DFT results

the gas-phase dissociation Mn(MeCp)(CO)2⁺ → Mn(CO)2 + MeCp⁺ / ωB97M-V//ωB97X-D3(BJ) (remark: not checked against measurements; a ground state's spin is unsure) / reaction energy for dissociation at 0 K: 5.26 eV
OH-terminated α-cristobalite SiO2(101), 4.9 single SiOH/nm², reaction O-Hf(NEtMe)3* + O3 → O-Hf(NEtMe)2(NMeCHMe-OOOH)* (oxidant's insertion; following O-H* + Hf(NEtMe)4 → O-Hf(NEtMe)3* + HNEtMe; the grafted Hf is bonded to one O and one OH of the surface), in-plane supercell area 1.63 nm² / r2SCAN+rVV10 (remark: not checked against measurements; a higher saddle may lie on the way; a spin crossing wasn't calculated; an electron probably moves on adsorption; its electronic state is in doubt; one determinant describes ozone poorly; the surface has already gained unpaired spins) / energy barrier measured from the adsorbed state: 0.65 eV / overall energy barrier (largest rise from any state to a later one): 0.65 eV
Al (space group No. 225), Ti_Al + H_i defect complex, 1.80 Å pair in a 108-site cell, 3 host atoms common to both first shells, H–Al coordination number 3 / DFT (r2SCAN) (remark: not checked against measurements) / binding energy E_b (positive values indicate an attractive interaction): 0.286 eV
OH-terminated m-HfO2(-111) (terminal OH: 2.3 nm⁻², bridging OH: 2.3 nm⁻²), surface O atom (bonded to Hf, and to Hf of the adsorbate; accepting an H bond from O; level with the adsorbate-free surface's top heavy atom) beside the adsorbed product of the step O-Hf(NEtMe)3* → O-Hf(NEtMe)(NMeCHMe)* + HNEtMe (earlier: Hf(NEtMe)4 binds at O-H and loses NEtMe as HNEtMe), adsorbate coverage of 0.76 per nm² / r2SCAN on r2SCAN+rVV10 geometries (remark: the product may have lower forms) / ground-state q_Bader(O): -1.24 e / atoms-in-molecules (AIM) charge on O with the core vacancy present and its charge counted: -0.75 e
a-In2O3, In atom (bonded to 6 O; 3.29 Å from the defect) at an O vacancy holding one H (charge +1; as H on metal; the missing O was bonded to 3 In; nearest metals In at 2.3 Å, In at 2.7 Å, In at 2.8 Å, In at 2.8 Å and In at 3.6 Å) / HSE06 on r2SCAN geometries (remark: such values missed their lab check, which had only other elements; a learned potential made the glass; the sign means little, as η is near 1) / QCC C_Q for In-115: 131 MHz
PO(a) → O(a) + P(a) dissociation step on the Si-terminated NbSi2(10-12) facet / rev-vdW-DF2 (remark: not checked against measurements; the surface itself rearranges) / surface reaction energy ΔE, each adsorbate in its own cell: -1.55 eV
hydrogenated amorphous SiC with 42 atomic percent hydrogen (simulated as Si40C44H60), reaction Si-Si + H2O → Si-OH + H-Si of one molecule with one Si-Si bond, minimum over the sampled bonds of this type / rev-vdW-DF2 on r2SCAN+rVV10 geometries (remark: the same calculation in r2SCAN+rVV10 missed its lab check on reaction energies; the glass is a bond-switching model) / reaction energy relative to the gas-phase molecule and the pristine glass (negative = exothermic): -1.27 eV
the reaction Ru(acac)2(CO)* → Ru(acac)(CO)* + acac* on Ru(10-11), acac: acetylacetonate / optB88-vdW//rev-vdW-DF2 (remark: the same calculation in rev-vdW-DF2 missed its lab check; the barrier may be too low, as DFT didn't follow the whole path) / barrier height from the adsorbed reactant to the transition state: 0.51 eV
H-covered Ge(001)-2×1, reaction Si3H8(g) + H* → SiH3* + Si2H6(g) (exchange with a surface group; the molecule's Si atom gives one of its own H atoms to the leaving group, and takes the surface's) at a surface Ge atom, 2.56 nm² cell / ωB97M-V//r2SCAN+rVV10 with a CCSD(T) cluster correction (remark: not checked against measurements; a higher saddle may lie on the way) / energy barrier measured from the adsorbed state: 2.04 eV / transition state energy with respect to the isolated reactants: 1.44 eV / reverse activation barrier measured from the adsorbed final state: 2.21 eV / ΔE‡_overall, largest rise from any state to a subsequent one, desorption step included: 2.04 eV
surface reaction H2O(ads) + F(ads) → HF(ads) + OH(ads) on Cu(111) / harmonic transition-state theory on rev-vdW-DF2 (remark: this method missed its lab check on barriers; a lower minimum lies just before the saddle) / log₁₀(k_1/s⁻¹), forward step, per site with θ = 1 for each adsorbed reactant, T = 200 °C: 10.7 / log₁₀(k_1/s⁻¹), forward step, per site with θ = 1 for each adsorbed reactant, T = 300 °C: 11.0 / log₁₀(k_1/s⁻¹), forward step, per site with θ = 1 for each adsorbed reactant, T = 400 °C: 11.3
aqueous [MoO2(H2PO4)(OH)(H2O)2], distorted octahedral, singlet, ligand bound by 1 phosphoryl O, protonated at phosphoryl O ×2; ligand, in any protonation state: phosphate / ωB97M-V/SMD//B3LYP-D4 with no outer waters / Wiberg bond order from Mo to the ligand's phosphoryl O: 0.47 / lowest Mo–oxo Wiberg bond index: 1.76 / highest WBI among the Mo–oxo bonds: 1.78 / WBI(Mo–OH): 0.81 / Wiberg bond order between Mo and coordinated water: 0.19
low-density amorphous structure of InGaZnO4 at 4.75 grams per cubic centimetre, Ga atom (bonded to 4 O; 3.28 Å from the defect) at an O vacancy (charge +2; the missing O was bonded to 2 In and 1 Ga; nearest metals In at 2.1 Å, In at 2.3 Å, Ga at 2.7 Å, Ga at 3.3 Å and Ga at 3.9 Å) / HSE06 on r2SCAN geometries (remark: such values missed their lab check; a learned potential made the glass) / ⁷¹Ga C_Q: 10.8 MHz
gaseous RuCl2Br2, name: dibromodichlororuthenium / ωB97M-V//ωB97X-D3(BJ) (remark: not checked against measurements) / first vertical ionization energy: 9.55 eV / adiabatic ionisation energy: 9.50 eV / electron affinity (vertical): 3.13 eV / EA_adiab: 4.15 eV / first VDE of the corresponding monoanion: 4.94 eV
single gas-phase pair of neutral Rb and Cd atoms, lowest electronic state found, interaction energy divided by the bare nuclear Coulomb repulsion / scalar-relativistic r2SCAN (remark: not checked against measurements) / V(r)/[Z₁Z₂e²/(4πε₀r)] at a separation of 0.3 Å: 0.124 / V(r)/[Z₁Z₂e²/(4πε₀r)] at a separation of 0.35 Å: 0.0986 / V(r)/[Z₁Z₂e²/(4πε₀r)] at a separation of 0.4 Å: 0.0797 / V(r)/[Z₁Z₂e²/(4πε₀r)] at a separation of 0.45 Å: 0.0631 / V(r)/[Z₁Z₂e²/(4πε₀r)] at a separation of 0.5 Å: 0.0508 / V(r)/[Z₁Z₂e²/(4πε₀r)] at a separation of 0.6 Å: 0.0347
Al2O3/Al0.25Ga0.75N(0001) interface with a nearby oxygen vacancy, a-Al2O3/Al0.25Ga0.75N(0001) (Ga face) interface 1, site in the a-Al2O3 0.8 Å from the interface, 2 Al + 1 Ga neighbours / hybrid DFT (HSE06) (remark: one site in one model) / M_tot (spin) for charge state +2: 0.00 Bohr magnetons / R_min(Al-Al) across the vacancy (charge +2): 3.42 Å
CH3CHNCH3(ads) → CH3CNCH3(ads) + H(ads) on IrAl(110) with mixed Al/Ir termination / RPBE//rev-vdW-DF2 / barrier height from the adsorbed reactant to the transition state: 0.43 eV / E_a,app (from the gas-phase reactant): 0.18 eV
clean (0001) facet of Co, reaction Hf(NMe2)4 → Hf(NMe2)3* + NMe2* (Hf(NMe2)4 = tetrakis(dimethylamido)hafnium) at a full inhibitor layer of butanethiol (bound by BuSH → C4H9S* + ½ H2; 6.1 per nm²), less one molecule per cell,, 10 Pa gas pressure, 1.47 nm² cell / transition-state theory on optB88-vdW//r2SCAN+rVV10 (remark: not checked against measurements; a structure isn't fully relaxed; a surface atom is drawn up, over an unknown barrier; from a constrained structure, not a true saddle; with estimated vibrations) / log10 k_fwd (k_fwd in s⁻¹, adsorbed reactant) at 250 °C: -35.4
gas-phase dissociation HfCl3(NEtMe)⁻ → HfCl3⁻ + NEtMe / ωB97M-V//ωB97X-D3(BJ) (remark: not checked against measurements) / reaction energy for dissociation at 0 K: 3.48 eV
4H-SiC, magnesium–vacancy complex (Mg_{Si}–V_{C}), 4H polytype, charge +1, spin 1/2, on the hexagonal site of Si and the quasi-cubic site of C, about C1 symmetry, nucleus: Mg with 3 C at 2.08 to 2.21 Å, part of the defect, 2.21 Å from the atom with the most spin / PBEsol on HSE06 geometries / e²qQ/h for ²⁵Mg: -16.1 MHz / Voronoi atomic spin population ρ: 0.050 electrons
clean monoclinic ZrO2(-111) slab, F atom (bonded to Zr of the surface; one of 2 alike) of reacted NF3 (split into NO (with O from the slab, with no bond to the surface) and 3 × F (on Zr)), adsorbate coverage of 0.75 per nm² / PBEsol ΔSCF on r2SCAN+rVV10 geometries (remark: its lab check passed, but had no case like this; other products may be lower) / F 1s binding energy (referenced to the vacuum level of the adsorbate-free surface, calibrated to one measured line): 689.37 eV
amorphous Ga-Zn oxide (Ga:Zn = 1:5), O atom (bonded to 3 Zn; to 5 Zn without the defect; 3.90 Å from the defect) at interstitial H (charge +1; as a hydroxyl; nearest metals Zn at 2.3 Å, Zn at 2.4 Å, Zn at 2.5 Å, Zn at 2.7 Å and Zn at 3.0 Å) / DFT (r2SCAN) (remark: such values missed their lab check; a learned potential made the glass; the sign means little, as η is near 1) / ¹⁷O QCC (C_Q): 2.48 MHz / η_Q: 0.95
dissociative ionization of gaseous AsF4 into AsF3 + F⁺ + 2 e⁻ by electron impact / r2SCAN-D4//ωB97X-D3(BJ) (remark: not checked against measurements) / thermodynamic threshold energy at 0 K: 19.24 eV
WOCl4 + AlH(CH3)2 → WH(O)Cl3 + Al(CH3)2Cl (gas-phase ligand exchange) / r2SCAN-D4//ωB97X-D3(BJ) (remark: not checked against measurements; one step's saddle wasn't found in DFT) / enthalpy of the singlet transition state for step 2 of 2 relative to the separated reactants at 298 K: -95.5 kJ mol⁻¹
Pd2Al3 (space group No. 164), Al_Pd-V_Pd pair / r2SCAN + transition-state theory with r2SCAN vibrations (remark: this method missed its lab check on diffusion in compounds; a lower path may exist) / base-10 logarithm of the point-defect diffusivity (cm²/s) at 300 °C for migration within the basal plane: -19.3